First-principles data

[TASK] interstitial hydrogen near the interface between amorphous La2O3 and the underlying amorphous SiO2, 2.8 Å into the amorphous La2O3 from interface 1, bonded to 1 La + 1 O at charge +1, bonded to 4 La at charge -1 (remark: one site in one model; not converged with the cell's size; its depth differs with its charge; the same calculation in HSE06 missed its lab check): thermodynamic transition level ε(+1/-1) relative to the valence band maximum of amorphous La2O3 = 2.51 eV